First-principles data

K(110) (Im3̄m) covered by Lu(0001) (P6₃/mmc)
functional: r2SCAN+rVV10
separation work: 0.805 J/m2
shortest interatomic distance across the interface: 3.67 Å
contact potential difference (CPD): 1.17 eV

MoSe₂(0001) (P6₃/mmc)/ZnO(0001)B (P6₃mc) heterojunction, lattice match 2
functional: r2SCAN+rVV10 with HSE06 band edges
valence band offset ΔEv (positive if lower in ZnO): 0.714 eV
conduction band offset ΔEc (positive if lower in ZnO): -0.406 eV

bilayer HgI2
functional: r2SCAN+rVV10
remark: this method failed a lab check: normal stiffness
perpendicular interlayer spring constant per unit area (k⊥): 27.8 GPa/nm

CdS(101̄0) (P6₃mc) covered by MgB₂(0001) (P6/mmm)
functional: r2SCAN+rVV10
shortest interatomic distance across the interface: 2.52 Å
interface dipole: 0.0303 eV